Computed values

| formula | system | theory | remark | ¹¹⁵In isotropic hyperfine constant [MHz] | b(¹¹⁵In) (A∥ = a + 2b) [MHz] |
|---|---|---|---|---|---|
| cubic indium oxide | zinc-magnesium pair (Zn_{In}–Mg_{In}), charge -1, spin 1/2, on the In site with 6 O at a mean 2.18 Å and the In site with 6 O at a mean 2.19 Å, about C1 symmetry, nucleus: In with 6 O at 2.15 to 2.20 Å, 2.17 Å from the atom with the most spin | r2SCAN on HSE06 geometries | this charge is never the stable one; the isotropic part lacks core polarization | -116 | -3.12 |